- reaction SiS2(g) → SiS(g) + S(g): PBE0-D3(BJ)//ωB97X-D3(BJ) (remark: not checked against measurements) BDE(0 K) 3.56 eV
- gas-phase dissociation CuCp(N2) → Cu(N2) + Cp: ωB97M-V//ωB97X-D3(BJ) (remark: not checked against measurements; a ligand is only loosely held, with no true bond) BDE(0 K) 3.31 eV
- the gas-phase dissociation FeCpCl(CO)2 → FeCpCl(CO) + CO: r2SCAN-D4//ωB97X-D3(BJ) (remark: not checked against measurements; a ground state's spin is unsure) BDE(0 K) 1.47 eV
- gas-phase dissociation V(O)Me2 → VMe2 + O: B2GP-PLYP-D3(BJ)//ωB97X-D3(BJ) (remark: not checked against measurements) BDE(0 K) 6.84 eV
- gas-phase dissociation Ru(EtCp)Me(CO)2 → Ru(EtCp)(CO)2 + CH3: B2GP-PLYP-D3(BJ)//ωB97X-D3(BJ) (remark: not checked against measurements) BDE(0 K) 2.41 eV
- gas-phase dissociation Et2S2 → CH3CH2S + CH3CH2S, parent molecule: diethyl disulfide: B2GP-PLYP-D3(BJ)//ωB97X-D3(BJ) (remark: not checked against measurements) BDE(0 K) 2.69 eV
- reaction ZrH2Cl(g) → ZrHCl(g) + H(g): PBE0-D3(BJ)//ωB97X-D3(BJ) (remark: not checked against measurements; a structure keeps a stray imaginary mode) BDE(0 K) 2.97 eV
- gas-phase dissociation SnMe(NMe2)2 → SnMe(NMe2) + NMe2: r2SCAN-D4//ωB97X-D3(BJ) (remark: not checked against measurements) BDE(0 K) 1.02 eV
- reaction AsF4(g) → AsF3(g) + F(g): ωB97M-V//ωB97X-D3(BJ) (remark: not checked against measurements) BDE(0 K) 1.43 eV
- the gas-phase dissociation Te(NH2)(NEtMe) → Te(NH2) + NEtMe: r2SCAN-D4//ωB97X-D3(BJ) (remark: not checked against measurements) BDE(0 K) 1.59 eV
- gas-phase dissociation AlMe(Me-amd) → AlMe + Me-amd, Me-amd: N,N'-dimethylacetamidinato: CCSD(T)//ωB97X-D3(BJ) (remark: not checked against measurements) BDE(0 K) 3.38 eV
- gas-phase dissociation Sn(O)Me2 → Sn(O)Me + CH3: CCSD(T)//ωB97X-D3(BJ) (remark: not checked against measurements) BDE(0 K) 2.43 eV
- gas-phase dissociation CF3CF2CHF2 → n-C3F7 + H, parent molecule: 1,1,1,2,2,3,3-heptafluoropropane: ωB97M-V//ωB97X-D3(BJ) (remark: not checked against measurements) BDE(0 K) 4.33 eV
- gas-phase dissociation TaCpCl4 → TaCl4 + Cp: B2GP-PLYP-D3(BJ)//ωB97X-D3(BJ) (remark: not checked against measurements) BDE(0 K) 3.20 eV
- reaction MoBr4(g) → MoBr3(g) + Br(g): B2GP-PLYP-D3(BJ)//ωB97X-D3(BJ) (remark: not checked against measurements) BDE(0 K) 3.06 eV
- Ba–F bond in gas-phase BaF: B2GP-PLYP-D3(BJ)//ωB97X-D3(BJ) (remark: not checked against measurements) BDE(0 K) 5.89 eV
- reaction TaOBr(g) → TaO(g) + Br(g): ωB97M-V//ωB97X-D3(BJ) (remark: not checked against measurements; a ground state's spin is unsure) BDE(0 K) 3.53 eV
- the gas-phase dissociation NMe2 → NMe + CH3, parent molecule: dimethylaminyl radical: PBE0-D3(BJ)//ωB97X-D3(BJ) (remark: not checked against measurements) BDE(0 K) 3.05 eV
- the gas-phase dissociation CFCl2I → CCl2I + F: r2SCAN-D4//ωB97X-D3(BJ) (remark: not checked against measurements) BDE(0 K) 4.27 eV
- reaction ZnF(NH2)(g) → Zn(NH2)(g) + F(g): r2SCAN-D4//ωB97X-D3(BJ) (remark: not checked against measurements) BDE(0 K) 5.34 eV
- reaction NbOBr2(g) → NbOBr(g) + Br(g): CCSD(T)//ωB97X-D3(BJ) (remark: not checked against measurements; some of this molecule's thresholds have a large triples correction) BDE(0 K) 4.23 eV
- reaction NbI3(g) → NbI2(g) + I(g): CCSD(T)//ωB97X-D3(BJ) (remark: not checked against measurements) BDE(0 K) 2.89 eV
- the gas-phase dissociation ZrOCl → ZrO + Cl: ωB97M-V//ωB97X-D3(BJ) (remark: not checked against measurements; a ground state's spin is unsure; spin-contaminated) BDE(0 K) 4.82 eV
- reaction GeH(SiH3)(g) → Ge(SiH3)(g) + H(g): CCSD(T)//ωB97X-D3(BJ) (remark: not checked against measurements) BDE(0 K) 2.90 eV